First-principles data

| formula | system | functional | remark | ¹¹⁵In NMR quadrupolar coupling parameter C_Q [MHz] |
|---|---|---|---|---|
| glassy InGaZnO4 | In atom (bonded to 5 O at 2.04 to 2.60 Å), defect-free, quenched sample 7 | LAK on r2SCAN geometries | such values missed their lab check, which had only other elements; a learned potential made the glass | -287 |